Calculated properties

DFT-PBEsol predicts that orthorhombic TiFePt2 (Fmmm, orthorhombic) has an average DOS within approximately ±0.4 eV of the Fermi level of 0.658 states/eV per atom, a degree of spin polarisation around E_F of -39.37 % and a maximum site-projected spin moment of 2.583 μB.